DFT results

rev-vdW-DF2 gives Ta₂WMoS₈ (Cm) (+1.6% isotropic strain within the (001) plane) a density of states within about 0.4 eV of the Fermi level of 0.393 states/eV per atom. PBE gives InAu₂As₂P (P3m1) a density of states within about 0.4 eV of the Fermi level of 0.608 states/eV per atom. PBE predicts that Ga₆SbPSe₄ (C2/m) has a density of states within about 0.4 eV of the Fermi level of 0.306 states/eV per atom. WC predicts that NbTiSi₄ (C2/m) has a density of states within about 0.4 eV of the Fermi level of 0.406 states/eV per atom. r2SCAN gives RuCoNi2Si8 (P4mm) (-4.5% biaxial strain in the (100) plane) a density of states within about 0.4 eV of the Fermi level of 0.271 states/eV per atom. PBEsol gives Mg₂Cu₂SiGeO₈ (Imm2) a density of states within about 0.4 eV of the Fermi level of 0.312 states/eV per atom, a spin polarisation near the Fermi level of -75.33 % and a largest spin moment on one atom of 0.599 μB. revPBE predicts that Ti3MoCo8 (R3m) has a density of states within about 0.4 eV of the Fermi level of 1.509 states/eV per atom. PBEsol predicts that Ta4CN (P312) (+1.6% biaxial strain in the (11-20) plane) has a density of states within about 0.4 eV of the Fermi level of 0.326 states/eV per atom, an energy relative to the unstrained cell of 10.04 meV/atom and a mean in-plane stress, positive in tension of 7.598 GPa.